First-principles data

We ran r²SCAN on ScNbRu2 (#216) and found that its net spin moment is 0.25 μ_B/atom.
We ran r²SCAN on BaSrSc2Rh4 (P4/mmm) and found that its heat of formation is -0.51 eV per atom.
When the (10-10) facet of Ti2TaN3 (#194) is calculated with r²SCAN, the workfunction is 3.92 eV.
We ran r²SCAN on the (001) facet of MgIr2Al (#123) and found that its surface energy γ is 2.26 J m⁻².